vdW-DF3-opt1 gives CFN (Pmmn) an energy of formation of -0.04 eV per atom. DFT (r2SCAN) gives SrMgYTaO6 (F-43m) an energy of formation of -3.26 eV per atom.